DFT results

When fcc Cu Σ11 (113)[1-10] symmetric tilt grain boundary containing Ge solute (one solute atom per 0.85 nm²) is calculated with PBEsol (remark: the same calculation in r2SCAN missed its lab check), the solute binding energy at the most stable site relative to a substitutional site in bulk Cu, negative if bound is -0.15 eV.